r2SCAN gives Ag7Sn in Fm-3m a lowest ω_opt(Γ) (< 0 if imaginary) of 63.60 cm-1.

As measured, Ga0.25In0.75As (alloy, F-43m) has a thermal conductivity of 0.08 W/(cm K) (polycrystal, 300 K). PBEsol predicts that famatinite-type In3GaAs4 in I-42m has a lowest ω_opt(Γ) (< 0 if imaginary) of 52.42 cm-1, an average κ_L at 300 K of 15.29 W/m-K, a κ_ph(300 K) perpendicular to the c axis of 15.58 W/m-K, a lattice contribution to the c-axis thermal conductivity at 300 K of 14.72 W/m-K and a Tr(κ_L)/3 at 300 K with zero isotopic mass variance of 15.32 W/m-K.